Simulation summary

Crystal  System  Method  Remark  Infrared intensity per cell for polarization perpendicular to the surface [km/mol]
amorphous SiO2 with 4.1 OH/nm²  band of the Si-H stretch of SiH2 bonded to I and O (2 modes per cell) at the reacting site after the step O-H* + SiH2I2 → O-SiH2I* + HI, 1.5 nm² cell  PBEsol  not checked against measurements; one small patch, and a learned potential made the glass; the product may have lower forms  32
amorphous Ta2O5 with 4.7 OH/nm²  band of the Ta-O stretch of OH bonded to Ta (the higher in wavenumber of 2 such; 3 modes per cell), 1.3 nm² cell  r2SCAN+rVV10  not checked against measurements; one small patch, and a learned potential made the glass  180
clean Si(001)-2×1  band of the symmetric Ge-H stretch of GeH2 bonded to Ge (one mode per cell) at the reacting site after the step Ge2H6(g) → Ge2H5* + H* (at neighbouring atoms of two dimers in one row (bare Si and bare Si)), 2.4 nm² cell  r2SCAN+rVV10  not checked against measurements; this method's intensities are noisy on Si and Ge, and weak ones by twofold or more; the product may have lower forms  22
β-Si3N4(0001) with 6.0 NH2 and 6.0 NH per nm²  band of the bend of NH bonded to two Si (the highest in wavenumber of 4 such; one mode per cell) at the reacting site after the step N-H* + Si(nPr)Cl3 → N-Si(nPr)Cl2* + HCl, 1.5 nm² cell  r2SCAN+rVV10  not checked against measurements; the product may have lower forms  90